First-principles data

1. slab model of the monoclinic Hf0.5Zr0.5O2 (110) surface (P21/c, free-standing, 6 cation layers), plane-by-plane Hf/Zr ordering, uncovered surfaces: HSE06 on r²SCAN+rVV10 geometries (remark: not checked against measurements; the k-mesh can miss a band edge) electron affinity from the bulk CBM, averaged over both surfaces 1.37 eV
2. slab model of the monoclinic ZrO2 (-101) surface (P21/c, free-standing, 8 cation layers), 35 Å² surface cell, 3 HCl added to each of the top and bottom faces: one-shot HSE06 on r²SCAN+rVV10 orbitals and geometries (remark: not checked against measurements; sensitive to the arrangement of H; the k-mesh can miss a band edge) electron affinity from the bulk CBM, averaged over both surfaces 3.91 eV
3. free-standing (0001) film of 5 cation layers cut from layered hexagonal (P63/mmc) GaN, Miller indices referred to a 3.3 × 3.3 × 4.7 Å cell, clean surface: r²SCAN+rVV10 (remark: not checked against measurements; the k-mesh can miss a band edge) electron affinity from the bulk CBM, averaged over both surfaces 3.15 eV
4. slab model of the monoclinic HfO2 (101) surface (P21/c, free-standing, 7 cation layers), clean surface: r²SCAN+rVV10 (remark: not checked against measurements; the k-mesh can miss a band edge) electron affinity from the bulk CBM, averaged over both surfaces 1.79 eV
5. isolated TiO2(100) slab of 8 cation layers cleaved from bulk anatase (I41/amd), lateral cell dimensions optimized, as-cut areas used, no adsorbates: r²SCAN+rVV10 (remark: not checked against measurements; the k-mesh can miss a band edge) electron affinity from the bulk CBM, averaged over both surfaces 4.82 eV
6. free-standing α-Al2O3 in the corundum structure (R-3c, (11-20) slab, thickness = 6 cation layers), hkl in the 4.8 × 4.8 × 13.0 Å cell setting, O → 2 F substitution at a coverage of 1 per 36 Å² on each surface: r²SCAN+rVV10 (remark: not checked against measurements; the k-mesh can miss a band edge) electron affinity from the bulk CBM, averaged over both surfaces 1.41 eV
7. a free-standing (0001) film of 4 cation layers cut from layered hexagonal (P63/mmc) AlN, indexed on a 3.3 × 3.3 × 4.1 Å cell, bare: HSE06 on r²SCAN+rVV10 geometries (remark: not checked against measurements; the k-mesh can miss a band edge) electron affinity from the bulk CBM, averaged over both surfaces 0.65 eV